DFT results

When hexagonal Tm$_2$Ru$_3$Al in No. 194 is calculated with DFT (r2SCAN), the crystal density is 10.57 g cm⁻³, the energy above the lowest-energy combination of other phases is 2 meV/atom and the density of states at the Fermi level is 0.62 per eV per atom.
We ran rev-vdW-DF2 on rhombohedral BiSbTe$_3$ in No. 160 and found that its calculated E$_g$ is 0.17 eV.
When orthorhombic ZrCuSn in No. 62 is calculated with DFT (r2SCAN), the atomic volume is 18.6 Å3/atom.
Experimentally, ZnGeAs2 (I-42d) has a formation enthalpy of -73.2 kJ/mol. We ran rev-vdW-DF2 on tetragonal ZnGeAs$_2$ in No. 115 and found that its enthalpy of formation is -0.13 eV per atom.
When orthorhombic NaIrIn$_2$ in No. 63 is calculated with DFT (r2SCAN), the atomic volume is 21.7 Å3/atom.
When triclinic NaMnFeO$_4$ in No. 2 is calculated with r2SCAN+U (remark: the magnetic order is undecided), the largest site-resolved magnetic moment is 3.93 μB, the volume magnetization μ$_{0M}$ is 0.28 T and the energy of the lowest non-ferromagnetic order relative to the ferromagnetic state is -28 meV per magnetic atom.
We ran DFT (r2SCAN) on triclinic Ba$_5$(O$_2$)$_4$(OH)$_2$ in No. 1 and found that its enthalpy of formation is -2.03 eV per atom.
When monoclinic Rb$_2$KTlTe$_4$ in No. 6 is calculated with hybrid DFT (HSE06), the calculated E$_g$ is 1.42 eV.
When orthorhombic CaFeCrO$_4$ in No. 74 is calculated with DFT-PBE, the atomic volume is 11.8 Å3/atom.
We ran PBEsol+DMFT at 600 K on MnC2O4·2H2O in C2/c and found that its DMFT magnetic-ion character of the band-edge states (lesser of the two edge values, 0 if there is no gap or a broad band defines it) is 0.0 % and its average long-lived magnetic moment of the Mn atoms from DMFT is 4.9 μB.
We ran r2SCANh on tetragonal Li$_2$BaSnS$_4$ in No. 121 and found that its net magnetization is 0.00 Bohr magnetons per atom.
We ran DFT-PBE on monoclinic LuSeCl in No. 14 and found that its net magnetization is 0.00 Bohr magnetons per atom.